Simulation summary

Crystal	Symmetry	System	Functional	Result
NaHg₂InTe₄	I4̄	temperature: 600, bands: hse06, carriers: holes, doping: 19	AMSET without the carriers' screening of phonons (r2SCAN's bands fitted to HSE06's, with spin-orbit coupling)	Seebeck coefficient with 10¹⁹ holes per cm³ at 600 K by AMSET 391 μV/K; peak power factor with holes at 600 K by AMSET 8.2 μW/(cm K²); peak power factor with holes at 600 K by AMSET along the best axis 8.4 μW/(cm K²); ratio of the best axis's peak power factor with holes at 600 K by AMSET to the worst axis's at that doping 1.0; peak figure of merit with holes at 600 K for an assumed lattice 0.38
CsPbP	P6₃mc	temperature: 600, bands: hse06, carriers: holes, doping: 19	AMSET without the carriers' screening of phonons (r2SCAN's bands fitted to HSE06's, with spin-orbit coupling)	Seebeck coefficient with 10¹⁹ holes per cm³ at 600 K by AMSET 347 μV/K
SrSn₄Te₅	I4	temperature: 600, bands: hse06, carriers: holes, doping: 19	AMSET without the carriers' screening of phonons (r2SCAN's bands fitted to HSE06's, with spin-orbit coupling)	Seebeck coefficient with 10¹⁹ holes per cm³ at 600 K by AMSET 383 μV/K; peak power factor with holes at 600 K by AMSET 38.1 μW/(cm K²); peak power factor with holes at 600 K by AMSET along the best axis 50.0 μW/(cm K²); ratio of the best axis's peak power factor with holes at 600 K by AMSET to the worst axis's at that doping 1.6; peak figure of merit with holes at 600 K for an assumed lattice 1.29
CsCu3O2	P-3m1	temperature: 600, bands: hse06, carriers: holes, doping: 19	AMSET without the carriers' screening of phonons (r2SCAN's bands fitted to HSE06's, with spin-orbit coupling)	Seebeck coefficient with 10¹⁹ holes per cm³ at 600 K by AMSET 507 μV/K; peak power factor with holes at 600 K by AMSET 4.9 μW/(cm K²); peak power factor with holes at 600 K by AMSET along the best axis 7.4 μW/(cm K²); ratio of the best axis's peak power factor with holes at 600 K by AMSET to the worst axis's at that doping 798.3; peak figure of merit with holes at 600 K for an assumed lattice 0.24
pyrite-type MgTe2	Pa-3	temperature: 600, bands: hse06, carriers: holes, doping: 19	AMSET without the carriers' screening of phonons (r2SCAN's bands fitted to HSE06's, with spin-orbit coupling)	Seebeck coefficient with 10¹⁹ holes per cm³ at 600 K by AMSET 479 μV/K; peak power factor with holes at 600 K by AMSET 30.1 μW/(cm K²); peak power factor with holes at 600 K by AMSET along the best axis 30.1 μW/(cm K²); ratio of the best axis's peak power factor with holes at 600 K by AMSET to the worst axis's at that doping 1.0; peak figure of merit with holes at 600 K for an assumed lattice 1.11
Ag2SiTe3	Cmc21	temperature: 600, bands: hse06, carriers: holes, doping: 19	AMSET without the carriers' screening of phonons (r2SCAN's bands fitted to HSE06's, with spin-orbit coupling)	Seebeck coefficient with 10¹⁹ holes per cm³ at 600 K by AMSET 371 μV/K; peak power factor with holes at 600 K by AMSET 19.2 μW/(cm K²); peak power factor with holes at 600 K by AMSET along the best axis 25.5 μW/(cm K²); ratio of the best axis's peak power factor with holes at 600 K by AMSET to the worst axis's at that doping 2.9; peak figure of merit with holes at 600 K for an assumed lattice 0.62
Cs2KSb	P63/mmc	temperature: 600, bands: hse06, carriers: holes, doping: 19	AMSET without the carriers' screening of phonons (r2SCAN's bands fitted to HSE06's, with spin-orbit coupling)	Seebeck coefficient with 10¹⁹ holes per cm³ at 600 K by AMSET 546 μV/K; peak power factor with holes at 600 K by AMSET 1.3 μW/(cm K²); peak power factor with holes at 600 K by AMSET along the best axis 2.4 μW/(cm K²); ratio of the best axis's peak power factor with holes at 600 K by AMSET to the worst axis's at that doping 2.9; peak figure of merit with holes at 600 K for an assumed lattice 0.08
LiCuAsP₃	P2₁	temperature: 600, bands: hse06, carriers: holes, doping: 19	AMSET without the carriers' screening of phonons (r2SCAN's bands fitted to HSE06's, with spin-orbit coupling)	Seebeck coefficient with 10¹⁹ holes per cm³ at 600 K by AMSET 474 μV/K; peak power factor with holes at 600 K by AMSET 60.7 μW/(cm K²); peak power factor with holes at 600 K by AMSET along the best axis 77.0 μW/(cm K²); ratio of the best axis's peak power factor with holes at 600 K by AMSET to the worst axis's at that doping 2.4; peak figure of merit with holes at 600 K for an assumed lattice 1.93
AgAlGeTe₄	I4̄	temperature: 600, bands: hse06, carriers: holes, doping: 19	AMSET without the carriers' screening of phonons (r2SCAN's bands fitted to HSE06's, with spin-orbit coupling)	Seebeck coefficient with 10¹⁹ holes per cm³ at 600 K by AMSET 264 μV/K; peak power factor with holes at 600 K by AMSET 11.8 μW/(cm K²); peak power factor with holes at 600 K by AMSET along the best axis 11.9 μW/(cm K²); ratio of the best axis's peak power factor with holes at 600 K by AMSET to the worst axis's at that doping 1.0; peak figure of merit with holes at 600 K for an assumed lattice 0.39
AuAlSnTe4	I-4	temperature: 600, bands: hse06, carriers: holes, doping: 19	AMSET without the carriers' screening of phonons (r2SCAN's bands fitted to HSE06's, with spin-orbit coupling)	Seebeck coefficient with 10¹⁹ holes per cm³ at 600 K by AMSET 385 μV/K
Li5SrMgBi2Sb	R3m	temperature: 600, bands: hse06, carriers: holes, doping: 19	AMSET without the carriers' screening of phonons (r2SCAN's bands fitted to HSE06's, with spin-orbit coupling)	Seebeck coefficient with 10¹⁹ holes per cm³ at 600 K by AMSET 289 μV/K; peak power factor with holes at 600 K by AMSET 12.0 μW/(cm K²); peak power factor with holes at 600 K by AMSET along the best axis 12.5 μW/(cm K²); ratio of the best axis's peak power factor with holes at 600 K by AMSET to the worst axis's at that doping 1.1; peak figure of merit with holes at 600 K for an assumed lattice 0.45
BaCeAs₂	Fd3̄m	temperature: 600, bands: hse06, carriers: holes, doping: 19	AMSET without the carriers' screening of phonons (r2SCAN's bands fitted to HSE06's, with spin-orbit coupling)	Seebeck coefficient with 10¹⁹ holes per cm³ at 600 K by AMSET 522 μV/K; peak power factor with holes at 600 K by AMSET 26.2 μW/(cm K²); peak power factor with holes at 600 K by AMSET along the best axis 26.2 μW/(cm K²); ratio of the best axis's peak power factor with holes at 600 K by AMSET to the worst axis's at that doping 1.0; peak figure of merit with holes at 600 K for an assumed lattice 0.89